First-principles data

- subsurface interstitial N under the Cu(110) surface, 1.8 N atoms/nm², most stable site 2.15 to 4.3 Å deep: rev-vdW-DF2 lowest of three vibrational eigenfrequencies with only the N atom free to move 489 cm^-1, N vib. freq. (fixed host, 2nd highest of 3 modes) 504 cm^-1, N local vibrational mode (LVM) frequency, highest of three, host frozen 507 cm^-1
- N occupying an interstitial site under the Si-terminated (10-11) surface of hex-MoSi2, the most weakly bound atom of an adsorbed layer of 5.6 N atoms/nm² (4 per cell), with the others left on the surface, most stable site 2.15 to 4.3 Å deep: rev-vdW-DF2 (remark: the layer reconstructs the surface, and other reconstructions may be lower) lowest of three vibrational eigenfrequencies with only the N atom free to move 484 cm^-1, N vib. freq. (fixed host, 2nd highest of 3 modes) 608 cm^-1, N local vibrational mode (LVM) frequency, highest of three, host frozen 723 cm^-1